DFT results

Task: estimate the r2SCAN result for substitutional Cu on Rh sites at the RhAl(110)/O-terminated α-quartz SiO₂(0001) coincidence interface (substitution at the most compressed Rh site, coverage one solute per 1.25 nm², 10 and 6 surface cells matched, relative rotation 0°, SiO₂ strained 0.9% and -1.1%) (remark: not checked against measurements; an idealized interface, with no sites tried inside the SiO2; the partner has distorted).
Answer: energy change on moving the solute from a substitutional site in bulk RhAl to the segregation site -0.53 eV